Simulation summary

Crystal; System; Method; Remark; Lower limit of log10 of the uptake rate on NH-covered TiN over that on HfO2 (250 °C); Upper limit of log10 of the uptake rate on NH-covered TiN over that on HfO2 (250 °C)
TiN(111), with a full layer of NH in the places of the next N versus amorphous HfO2 with 6.7 OH per nm²; "initial uptake of MoO2Cl2 after the inhibitor butanethiol (100 Pa; a layer with a one-molecule gap in each cell wherever it stays), precursor at 10 Pa"; transition-state theory on rev-vdW-DF2//r²SCAN+rVV10 (no better than guessing on published processes); "this method missed its lab check on sticking probabilities; first steps on ideal surfaces, not a film's selectivity; one patch of a glass that a learned potential made; the limits are for a further step that takes 1 s or no time; this approach missed its lab check on selectivity"; -7.1; -2.8